Task: estimate the r²SCANh result for Cd7TlP16 (P1, #1).
Answer: calculated VBM–CBM gap 0.8 eV

Task: estimate the r²SCAN+rVV10 result for CsCrTe (P4/nmm, #129).
Answer: formation energy per atom -0.6 eV/atom

Task: estimate the the study of doping limits (r²SCAN, against HSE06's band edges) result for CdZnSeS (R3m, #160).
Answer: depth of the n-type pinning level below the bottom of the conduction band -0.46 eV and E_pin(p-type) − E_VBM -0.39 eV

Task: estimate the r2SCAN result for Ca3CdO4 (C2/m, #12).
Answer: mean atomic volume 14 Å³/atom

Q: What does r²SCAN+rVV10 give for perovskite LaRhO3?
A: The formation energy per atom is -2.5 eV/atom.

Task: estimate the band alignment (HSE06, as a correction to r²SCAN+rVV10) result for a Ge2SiO6(100) slab (Pnma, #62) (against: GaAs) (remark: about 0.5 eV more on a face of like energy).
Answer: electron injection barrier from GaAs at the most stable face (HSE06) -0.53 eV and lowest carrier injection barrier from GaAs calculated with the HSE06 hybrid functional -0.53 eV

Task: estimate the r2SCAN result for TaWCN (P-6, #174).
Answer: mean atomic volume 11 Å³/atom

Q: What does r²SCAN+rVV10 give for Ge15As8Te4 (Pm-3n, #223)?
A: The shear modulus G is 48 GPa and the elastic modulus (E) is 119 GPa.